1. (100)-oriented Ta2WMo8 surface (space group C2/m, #12), 15.5 Å film: PBEsol+DMFT calculated bandgap 0.00 eV
2. TiV5 (space group Cmmm, #65): TM calculated bandgap 0.00 eV
3. FrTl2Cl3 (space group I4/mmm): HSE calculated bandgap 4.14 eV
4. TiCu4 (space group Pnma): HISS calculated bandgap 0.00 eV
5. (100)-oriented ScAgGa surface (space group Immm, #71), 4.5 Å film: HISS calculated bandgap 0.00 eV
6. In2AlF6 (space group C2/m, #12): GGA-PBEsol calculated bandgap 0.00 eV
7. ZrCl (space group P-3m1, #164), ultrathin sheet, 2 layers: HSE03 calculated bandgap 0.00 eV
8. MgZnCd4S2Se4 (space group Cm, #8): HSE calculated bandgap 1.98 eV